Calculations on InAlAsBi [P2221] with LC-ωPBE+SOC yield an atomic volume of 28 A^3/atom.
With PBEsol, we obtain for Zr6ScGa2P3 [C2/m] a lowest optical phonon frequency at Γ (imaginary shown as negative) of -74.76 cm^-1.
With PBEsol, we obtain for baddeleyite-type O2Ti [P2_1/c, monoclinic] (remark: without LO-TO splitting) a highest optical phonon frequency at Γ of 779 cm^-1. In experiments on O2Ti (rutile, P42/mnm), the highest zone-centre phonon is 826 cm⁻¹ (B2g, highest Raman-active mode).
With HSEsol+SOC, we obtain for B19 IrMo [Pmma, orthorhombic] (+2% equibiaxial strain in (001)) a density of states N(E) averaged over approximately EF ± 0.2 eV of 0.519 states/eV per atom, a Fermi-surface average of vF of 6.345 10⁵ m/s, an energy relative to the unstrained structure of 26.43 meV per atom and a mean in-plane normal stress in the tension-positive convention of 14.34 GPa.
With mBEEF, we obtain for Hf2NiTi [P4mm, tetragonal] a formation energy per atom of -0.2 eV per atom.
Calculations on MgNScY2 [P4/mmm, tetragonal] with HISS (remark: without LO-TO splitting) yield a highest optical phonon frequency at Γ of 425 cm^-1.
Calculations on MgSe [R3m, rhombohedral] with HSE06 yield a theoretical minimum direct band gap of 3.632 eV. Experiment gives MgSe (zinc blende, F-43m) a band gap of 4.05 eV (300 K).
Calculations on LuN2V [P6_3/mmc, hexagonal] (lattice parameters set to LuNbN2 values) with TPSS (remark: doubtful: the gap is so narrow that the bands may be crossed or inverted) yield a theoretical minimum direct band gap of 0.327 eV.
With PBEsol, we obtain for InAl2N3 [I-4m2] (+3% uniaxial strain along [110]) an energy relative to the unstrained structure of 5.154 meV per atom and a uniaxial stress (+ tensile, − compressive) of 4.883 GPa.
Calculations on BaN2Ti [I-42d, tetragonal] (at 10 GPa) with PBEsol yield a low-frequency dielectric constant of 19.
Calculations on NaO [Cmce] with PBEsol yield a lowest optical phonon frequency at Γ (imaginary shown as negative) of 124.9 cm^-1, a mean high-frequency relative permittivity of 2.469 and a direction-averaged n(0) of 1.571.
Calculations on Ce4Ge3Mn4Si [I4mm, tetragonal] (at 5 GPa) with PBEsol (remark: without LO-TO splitting) yield a highest optical phonon frequency at Γ of 376 cm^-1.
Calculations on Ag4SbSn [P4/mmm, tetragonal] (ε_biax = +1.5% in the (110) plane, all other strains zero) with r2SCAN yield a mean distance to the closest neighbouring atom of 2.879 Å, a minimum distance from Sn to its nearest neighbors of 2.871 Å and a longest Sn bond length in the first coordination shell of 3.074 Å.
Calculations on AuPdPt2Sr8 [P-1, triclinic] with HSE06 yield an atomic volume of 41 A^3/atom.
With HSE06+D3(BJ), we obtain for Se2V [P6_3/mmc, hexagonal] (lattice parameters set to VS2 values) a density of states N(E) averaged over approximately EF ± 0.2 eV of 0.102 states/eV per atom, a spin polarization near EF of -16.61 % and a maximum local spin moment of 1.000 μB.
With HSE06, we obtain for Cd5Pt [P-6m2, hexagonal] (remark: doubtful: it includes the strain energy of another functional's geometry) a formation energy per atom of -0.1 eV per atom.
With r2SCAN, we obtain for Co2FeNi3Pt6 [C2/m, monoclinic] a density of 15.71 g/cm3, a mean distance to the closest neighbouring atom of 2.637 Å, a lattice constant a of 9.070 Å, a b of 5.436 Å, a unit-cell parameter c of 6.527 Å and a β angle of the conventional unit cell of 93.18 °.
With PBEsol, we obtain for AlAsGa3N3 [P3m1, trigonal] (remark: without LO-TO splitting) a highest optical phonon frequency at Γ of 716 cm^-1.
With r2SCAN, we obtain for CHfN3Nb3 [I4mm, tetragonal] an atomic volume of 11 A^3/atom.
Calculations on BaScAl [I4/mmm] with r2SCAN+SOC yield an atomic volume of 33 A^3/atom.
With LDA, we obtain for Y2ScIn2 [Immm] (remark: doubtful: it includes the strain energy of another functional's geometry) a formation energy per atom of -0.4 eV per atom.
Calculations on Na2HgS2 [I4/mmm] with PBEsol yield a formation energy per atom of -0.8 eV per atom.
Calculations on HfN4Zr3 [Pm-3m, cubic] with r2SCAN yield an atomic volume of 12 A^3/atom.
With r2SCAN, we obtain for CdMgS4Zn2 [R3m, rhombohedral] (uniaxial strain ∥ [11-20]: -2.4%) an energy relative to the unstrained structure of 2.821 meV per atom and a uniaxial stress (+ tensile, − compressive) of -1.748 GPa.